gas-phase reaction Zr(NiPr2)(OMe)3 → Zr(NHiPr)(OMe)3 + propene
functional: PBE0-D3(BJ)
remark: not checked against measurements
molar entropy of activation for one step at 298 K and 1 bar: -12 J/(mol K)

monoclinic zirconium oxide, substitutional tantalum on the zirconium site (Ta_Zr), charge 0, spin 1/2, about C1 symmetry, nucleus: Ta with 7 O at 2.01 to 2.23 Å, part of the defect and with the most spin
functional: HSE06
remark: transition-metal guests' couplings missed their lab check; much of the isotropic part may be the PAW potential's error; the PAW potential made test molecules' isotropic parts too large; the orbital term is left out, and may be large; the isotropic part lacks core polarization; in a test radical the isotropic part was over 25% off the all-electron value
A_iso(¹⁸¹Ta): -445 MHz

Zr in P63/mmc, Fe migration by the vacancy mechanism, on Zr's site, paired with a vacancy of Zr
functional: optB86b-vdW on r²SCAN geometries
remark: the same calculation in r2SCAN missed its lab check on differences between solutes
activation energy of diffusion with equilibrium vacancies: 2.79 eV
extrinsic diffusion activation energy (fixed vacancy concentration): 0.63 eV

gaseous CoCp(NMe3), name: (cyclopentadienyl)(trimethylamine)cobalt
functional: G0W0@ωB97X-D3(BJ)//ωB97X-D3(BJ)
remark: not checked against measurements
binding energy of occupied level 13 counted down from the HOMO, degenerate levels counted once: 12.4 eV
binding energy of occupied level 14 counted down from the HOMO, degenerate levels counted once: 12.7 eV
binding energy of occupied level 15 counted down from the HOMO, degenerate levels counted once: 12.8 eV
binding energy of occupied level 16 counted down from the HOMO, degenerate levels counted once: 13.7 eV
binding energy of occupied level 17 counted down from the HOMO, degenerate levels counted once: 14.0 eV
binding energy of occupied level 18 counted down from the HOMO, degenerate levels counted once: 14.9 eV

amorphous In-Ga-Zn oxide (In:Ga:Zn = 1:1:2), Zn atom (neighbours O at 1.87, 1.91 and 1.96 Å; nearest metal Ga at 3.02 Å; 2.51 Å from the defect) at an O vacancy with one H 2.2 Å away (charge 0; as H on metal; the missing O was bonded to 2 Ga and 1 Zn; the metals nearest to the vacant site are Ga at 1.9 Å, Zn at 2.5 Å, Ga at 2.7 Å, Zn at 3.1 Å and Zn at 3.2 Å)
functional: HSE06 on r²SCAN geometries
remark: not checked against measurements; a learned potential made the glass; the isotropic part lacks core polarization; this form is never the stable one in HSE06
isotropic value of the ⁶⁷Zn hyperfine A tensor: 22.1 MHz
⁶⁷Zn hyperfine coupling Axx (smallest-magnitude principal value): 18.9 MHz
zinc-67 principal hyperfine parameter A of intermediate magnitude: 20.3 MHz
⁶⁷Zn hyperfine coupling Azz (largest-magnitude principal value): 27.1 MHz

fluorinated (-111) surface of monoclinic HfO2 with 18.3 F atoms per nm², intact adsorbed dicobalt hexacarbonyl tert-butylacetylene, 0.76 nm⁻² coverage
functional: r²SCAN on r²SCAN+rVV10 geometries
remark: the surface is metastable, as it has a lower form; a bond of the surface opens
ΔVL on adsorption with respect to the adsorbate-free substrate: -0.99 eV

zinc-blende InP in F-43m, Mg on In's site next to a vacancy of P, charge +1, spin 1/2, about C3v symmetry, nucleus: P with 4 In at 2.52 to 2.59 Å, 2.52 Å from the atom with the most spin, mean of 3 alike
functional: r²SCAN on HSE06 geometries
remark: this charge is never the stable one; the isotropic part lacks core polarization
isotropic hfcc a(³¹P): 20.5 MHz
³¹P dipolar HFC A_dip (A∥ = A_iso + 2A_dip): 10.3 MHz

ZrN in Fm-3m, free-standing 1.78 nm thick (110) film, 11 atomic layers
functional: r2SCAN
remark: this method missed its lab check on elements' work functions; magnetic here, unlike the bulk, perhaps spuriously
WF: 3.58 eV

heavily phosphorus-doped ZnO (P63mc, 2.78% of the zinc replaced, 1.2×10²¹ dopant atoms/cm³), q = 0 dopants in a periodic supercell, undoped-host r2SCAN lattice parameters, site symmetry Cs, scalar-relativistic
functional: LAK on r²SCAN geometries
remark: the same calculation in HSE06 missed its lab check; another form is close in energy, and other methods may prefer it
calculated ΔEg (undoped host, same electron density, jellium background): -0.009 eV
increase in the absorption threshold energy on adding the same number of electrons to the undoped host in jellium: 1.313 eV
electron optical effective mass (undoped host, same electron concentration, jellium background): 0.469 m_0
unscreened plasma frequency of the undoped host with the same number of electrons in a jellium background: 1.86 eV

single Zn adatom on F-terminated Si(111) (one F per surface Si atom)
functional: r²SCAN+rVV10
remark: an idealized termination
shortest distance to an F atom at the most stable adsorption site: 3.35 angstrom
adatom height at the lowest-energy site, relative to the outermost atom of the clean surface: 2.48 angstrom
Bader charge at the lowest-energy site: 0.06 e
magnitude of the adatom's Hirshfeld magnetic moment (spin only) at the lowest-energy site: 0.00 μ_B

H loss from cyclo[C(CH2CH3)CH2CH2CH2CH2]* to the surface, giving cyclo[C(CH2CH3)CH2CH2CH2CH]* + H*, on Rh(100)
functional: harmonic transition-state theory on RPBE//rev-vdW-DF2
decadic logarithm of the forward rate coefficient in s⁻¹ at 200 °C: 12.6
decadic logarithm of the forward rate coefficient in s⁻¹ at 300 °C: 12.6
decadic logarithm of the forward rate coefficient in s⁻¹ at 400 °C: 12.7
lg(k_rev/s⁻¹) at 300 °C, site-normalised, unit coverages: 9.0

cubic Al8SbAs7 in F-43m, substitutional hydrogen on the antimony site (H_Sb), atomically ordered alloy, growth limit most favourable to defect formation, hydrogen and antimony chemical potentials of -0.71 and -0.54 eV, respectively, measured from the elements
functional: r²SCAN with HSE06 band edges
remark: not checked against measurements
charge-state +2 formation energy (EF at the VB maximum): 1.53 eV
charge-state +1 formation energy (EF at the VB maximum): 2.29 eV
charge-state 0 formation energy (EF at the VB maximum): 2.84 eV
charge-state -1 formation energy (EF at the VB maximum): 4.52 eV
charge-state -2 formation energy (EF at the VB maximum): 6.22 eV
ΔHf (EF = E_VBM + Eg/2): 2.84 eV

amorphous indium zinc oxide with an atomic In:Zn ratio of 2:1, O atom (bonded to 4 In at 2.15 to 2.22 Å), quenched sample no. 7, free of defects
functional: r²SCAN with semicore states
remark: such values missed their lab check; a learned potential made the glass; the sign means little, as η is near 1
C_Q(¹⁷O): -1.20 MHz

unpassivated Cu2O(111) surface, etch step CH2F2(g) → CH2F (on 1 Cu) + F (on 1 Cu), with the surface's Cu-Cu and Cu-Cu formed (CH2F2 breaking its C-F bond), A_cell = 1.24 nm²
functional: r²SCAN+rVV10
remark: the surface is metastable, as it has a lower form
calculated HOMO–LUMO gap of the thin slab before the step, including surface states: 0.88 eV
calculated HOMO–LUMO gap of the thin slab with the reaction products adsorbed, including surface states: 0.35 eV

amorphous Ga-Zn oxide (Ga:Zn = 2:1), H atom (neighbours Ga at 1.69 Å (which has 3 O), Ga at 1.81 Å (4 O); nearest O at 2.74 and 2.77 Å) at an O vacancy holding one H (charge +1; as H on metal; the missing O was bonded to 3 Ga; nearest metals Ga at 1.8 Å, Ga at 1.9 Å, Ga at 2.8 Å, Ga at 3.5 Å and Ga at 3.7 Å)
functional: HSE06 on r²SCAN geometries
remark: such values missed their lab check, which had only other elements; a learned potential made the glass; includes a lasting rearrangement of the glass
C_Q(²H): 0.091 MHz
EFG asymmetry parameter η: 0.02

wurtzite Al0.75Sc0.25N co-doped with Si on 2.08% of cation sites and C on 2.08% of anion sites, 0 GPa, one Al35Sc12SiCN47 quasirandom supercell, spatially uniform +P to −P switching through P6_3/mmc
functional: r²SCAN+rVV10
remark: not checked against measurements
energy barrier to polarisation reversal, ΔEb: 131.4 meV per formula unit
end-point energy difference of the switching path (final minus initial) at fixed dopant arrangement: 19.3 meV per formula unit
half the switched polarization along c: 117.7 μC/cm2